{"formula": "monoclinic HfO2", "sg": "P21/c", "case": "N on O's site next to interstitial Li, charge -1, spin 1/2, on the O site with 4 Hf at a mean 2.20 Å, about C1 symmetry, nucleus: Hf with 7 O at 2.04 to 2.26 Å, 5.76 Å from the atom with the most spin", "xc": "HSE06", "remark": "hardly checked against measurements for such a metal; this charge is never the stable one; the orbital term is left out, and may be large; the isotropic part lacks core polarization", "principal ¹⁷⁷Hf hyperfine value (smallest in size) [MHz]": 15.1, "principal ¹⁷⁷Hf hyperfine value (middle in size) [MHz]": 16.5, "principal ¹⁷⁷Hf hyperfine value (largest in size) [MHz]": 17.0}